Computed values

| Crystal | Symmetry | Theory | Calculated band gap [eV] |
|---|---|---|---|
| HfGe2SiO8 | Pm | PBEsol | 1.81 |
| NaLi5Bi2 | P3m1 | GW (G0W0@PBE) | 1.03 |